{"formula": "InTaO4 (indium tantalum oxide)", "sg": "I4_1md", "xc": "r2SCAN meta-GGA", "per-atom electron population of the occupied O(2p) states": 4.9, "barycentre of the filled part of the O 2p band referenced to the valence band edge Ev [eV]": -2.32}
{"formula": "V2Te2O7F2", "sg": "P-1", "xc": "r²SCAN+U+rVV10", "per-atom electron population of the occupied O(2p) states": 4.8, "barycentre of the filled part of the O 2p band referenced to the valence band edge Ev [eV]": -3.75, "per-atom electron population of the occupied F(2p) states": 5.6, "barycentre of the filled part of the F 2p band referenced to the valence band edge Ev [eV]": -4.91}
{"formula": "Cu6FeGeS8", "sg": "F-43m", "xc": "r2SCAN meta-GGA", "per-atom electron population of the occupied Ge(4p) states": 2.1, "per-atom electron population of the occupied S(3p) states": 4.8, "barycentre of the filled part of the S 3p band referenced to the Fermi energy [eV]": -3.81}
{"formula": "WK2OCl5", "sg": "I4mm", "xc": "r²SCAN+U+rVV10", "per-atom electron population of the occupied K(3p) states": 6.0, "barycentre of the filled part of the K 3p band referenced to the valence band edge Ev [eV]": -12.23, "per-atom electron population of the occupied W(5d) states": 3.6, "barycentre of the filled part of the W 5d band referenced to the valence band edge Ev [eV]": -3.82, "per-atom electron population of the occupied O(2p) states": 4.6, "barycentre of the filled part of the O 2p band referenced to the valence band edge Ev [eV]": -3.49}
{"formula": "NaBi6O20As4", "sg": "P-1", "xc": "r2SCAN meta-GGA", "per-atom electron population of the occupied As(4p) states": 1.2, "barycentre of the filled part of the As 4p band referenced to the Fermi energy [eV]": -4.66, "per-atom electron population of the occupied O(2p) states": 5.0, "barycentre of the filled part of the O 2p band referenced to the Fermi energy [eV]": -2.41}
{"formula": "YbBi2S4 (ytterbium bismuth sulfide)", "sg": "Pnma", "xc": "r2SCAN meta-GGA", "per-atom electron population of the occupied S(3p) states": 4.7, "barycentre of the filled part of the S 3p band referenced to the valence band edge Ev [eV]": -3.84}
{"formula": "K2Ca2USe6 (potassium calcium uranium selenide)", "sg": "C2/m", "xc": "r²SCAN+rVV10", "per-atom electron population of the occupied K(3p) states": 6.0, "barycentre of the filled part of the K 3p band referenced to the valence band edge Ev [eV]": -13.00, "per-atom electron population of the occupied U(6d) states": 2.9, "per-atom electron population of the occupied U(5f) states": 2.8, "barycentre of the filled part of the U 5f band referenced to the valence band edge Ev [eV]": -0.85, "per-atom electron population of the occupied Se(4p) states": 4.8}
{"formula": "V2AgAsO8", "sg": "P-3m1", "xc": "r2SCAN meta-GGA", "per-atom electron population of the occupied Ag(4d) states": 9.9, "barycentre of the filled part of the Ag 4d band referenced to the valence band edge Ev [eV]": -0.79, "per-atom electron population of the occupied V(3d) states": 3.0, "barycentre of the filled part of the V 3d band referenced to the valence band edge Ev [eV]": -3.85, "per-atom electron population of the occupied As(4s) states": 0.5, "barycentre of the filled part of the As 4s band referenced to the valence band edge Ev [eV]": -10.38}